Simulation summary

[SevenNet-0 (machine-learned potential)] Sr2H2O2ClBr (P3m1): lowest optical phonon at the zone centre (negative if imaginary) = 37.06 cm⁻¹
[DFT (PBEsol)] LaIrSi (P4/nmm) (remark: without LO-TO splitting): highest zone-center phonon frequency = 368 cm-1
[DFT (PBEsol)] ReFeNi (P3m1) (remark: not the ground state): density of states within about 0.2 eV of the Fermi level = 1.435 states/eV per atom, mean Fermi velocity = 2.687 10⁵ m/s, spin polarisation near the Fermi level = -21.64 %, largest spin moment on one atom = 1.800 μB
[hybrid DFT (HSE06)] YBS3 (C2/m), +2.25% biaxial strain in the (001) plane: lowest optical phonon at the zone centre (negative if imaginary) = 102.2 cm⁻¹